Pb3CdTe4 (R-3m) | DFT (LDA) | computed smallest direct gap: 0.666 eV
La4PSbAs2 (Cmmm), -1.5% equibiaxial strain in (001) | DFT (r2SCAN) | computed band gap: 0.0 eV
GaB2NP2 (P3m1), constrained to the GaB2NAs2 lattice | DFT (r2SCAN) | mean distance to the nearest neighbour: 1.887 Å | mean distance from the P site to its first shell of neighbours: 2.043 Å
Pb3CdSe4 (Amm2) | rev-vdW-DF2 | onset of strong absorption (10 per μm): 1.390 eV | reflectance at 589 nm: 50.56 % | refractive index at 589 nm: 4.876 | refractive index at 193 nm: 1.017 | extinction coefficient at 193 nm: 1.645
C8H26Al2N4 (P-1) | rVV10 (remark: doubtful: the cell isn't fully relaxed) | hole mass (harmonic mean over directions): 3.130 m_e
NbPdSi (Pnma), +1.2% equibiaxial strain in (010) | HSEsol+SOC | density of states within about 0.4 eV of the Fermi level: 0.430 states/eV per atom
ordered Mg0.5Zn0.5Te (Pmn2_1), +2% [100] uniaxial strain | DFT-PBEsol | energy relative to the unstrained cell: 1.586 meV/atom | uniaxial stress, positive in tension: 0.918 GPa
GaAl2N2As (P3m1), +1.5% biaxial strain in the (10-10) plane | HSE12s | density of states within about 0.4 eV of the Fermi level: 0.090 states/eV per atom
GaB3N2P2, sheet, uniaxially strained in-plane by -2%, normal to a shortest lattice vector | hybrid DFT (HSE06) (remark: doubtful: the cell may not be fully relaxed) | electron affinity: 3.3 eV
CO2 (P42/mnm), at 1 GPa | rVV10 (remark: doubtful: two programs disagree under rVV10) | hole mass (harmonic mean over directions): 2.619 m_e
silver hydride (AgH) (P6_3mc) | DFT (r2SCAN) (remark: without LO-TO splitting) | highest zone-center phonon: 975 cm⁻¹
CsMnFeCl6 (P312) | hybrid DFT (HSE06) (remark: not the ground state) | computed band gap: 2.4 eV
Zr5Mo2 (I4/mmm), on the lattice of Nb5Mo2 | hybrid DFT (HSE06) | computed band gap: 0.0 eV
carbon subsulfide (C3S2) (Cmce), [100]–[010] shear strain: +3% | DFT (LDA) | computed smallest direct gap: 2.185 eV
FePtPdNi (I-4m2) | SevenNet-l3i5 (machine-learned potential) | bulk modulus: 193 GPa
YSiTe3 (P-31m) | r²SCAN+D3(BJ) | electron effective mass: 0.44 electron masses